When Hg8Zn3FeTe12 in P1 is calculated with r2SCAN+rVV10, the theoretical bandgap is 0.24 eV.

When coesite (O2Si) is calculated with DFT (r2SCAN), the separation between the STH level and the top of the valence band is 1.96 eV and the self-trapped hole (STH) binding energy is 0.595 eV.

When CrIr4V3(221) in Cmmm is calculated with DFT (r2SCAN) (remark: on (221), with the saddle 0.68 eV below the gas), the r2SCAN H2O(g) dissociative chemisorption barrier is 0.00 eV.

When CaLaIr4Ga4 in P4/mmm is calculated with DFT (r2SCAN), the calculated density is 11.01 g cm⁻³, the energy above the lowest-energy combination of other phases is 8 meV per atom, the cohesive energy E_c is 5.32 eV per atom and the D(E_F) is 0.53 per eV per atom.

We ran r2SCAN+U on a lithium interstitial defect in CeGe4Mn2O12 in P4/nbm (remark: may include the filling of a band) and found that its binding energy of a single interstitial Li atom is 2.70 eV and its intercalation voltage for one added Li atom is 2.70 V.

When AgAl8Ga2S16Tl in I-4m2 is calculated with hybrid DFT (HSE06), the formation energy is -1.02 eV per atom.

We ran r2SCAN+rVV10 on ordered AlSb0.5P0.5 in I-42d and found that its splitting between the lowest and next conduction bands at the conduction band minimum is 0.57 eV, its smallest separation ΔE_min to the next band for near-edge hole states is 0.03 eV, its lowest hole effective mass in any crystal direction is 0.50 m_0, its largest principal effective mass of holes is 0.65 m_0, its energy separation between the VBM and the opposite-spin valence band edge is 0.00 eV and its energy separation between the highest and second-highest valence bands at the VBM k-point is 0.12 eV.

When Cd3Co2Tm4 in P2/m is calculated with DFT (r2SCAN), the average energy of a set of vacancies is 1.34 eV.